LDA predicts that WTe2 in Pa-3 has a N(E) within ~0.4 eV of EF of 1.333 states/eV per atom.

PBE+U predicts that RuFeKF6 in Imma has an E_form of -2.41 eV atom⁻¹.

PBE0@PBE gives Al4Te2SeS in P3m1 (+1.6% biaxial strain in (0001), no Poisson relaxation) a computed direct band gap of 2.296 eV.

SCAN predicts that ScInCu2O4 in P-3m1 has a computed direct band gap of 1.570 eV.